Computed values

With r2SCAN+rVV10, we obtain for CuHg2GaSe4 [I-4] (temperature: 300) a four-phonon scattering fraction for heat-carrying modes at 300 K from the Boltzmann transport equation with r2SCAN of 37.0 % and a r2SCAN BTE mean free path Λ$_{50}$ at 50% thermal conductivity accumulation at 300 K of 18.6 nm.
Calculations on GdInO3 [Pnma] (temperature: 300) with r2SCAN yield a four-phonon scattering fraction for heat-carrying modes at 300 K from the Boltzmann transport equation with r2SCAN of 25.0 % and a r2SCAN BTE mean free path Λ$_{50}$ at 50% thermal conductivity accumulation at 300 K of 2.6 nm.
With r2SCAN+rVV10, we obtain for CuGeAsTe [Pca2$_{1}$, no. 29] (temperature: 300) a four-phonon scattering fraction for heat-carrying modes at 300 K from the Boltzmann transport equation with r2SCAN of 12.2 % and a r2SCAN BTE mean free path Λ$_{50}$ at 50% thermal conductivity accumulation at 300 K of 105.4 nm.
Calculations on Sc$_{3}$CrO$_{6}$ [R-3, no. 148] (temperature: 300) with r2SCAN yield a four-phonon scattering fraction for heat-carrying modes at 300 K from the Boltzmann transport equation with r2SCAN of 2.3 % and a r2SCAN BTE mean free path Λ$_{50}$ at 50% thermal conductivity accumulation at 300 K of 63.8 nm.
Calculations on Ga$_{4}$V$_{2}$O$_{9}$ [C2/m, no. 12] (temperature: 300) with r2SCAN yield a four-phonon scattering fraction for heat-carrying modes at 300 K from the Boltzmann transport equation with r2SCAN of 4.9 % and a r2SCAN BTE mean free path Λ$_{50}$ at 50% thermal conductivity accumulation at 300 K of 92.0 nm.
With r2SCAN, we obtain for LaInO [P4/nmm, no. 129] (temperature: 300) a four-phonon scattering fraction for heat-carrying modes at 300 K from the Boltzmann transport equation with r2SCAN of 12.0 % and a r2SCAN BTE mean free path Λ$_{50}$ at 50% thermal conductivity accumulation at 300 K of 3.5 nm.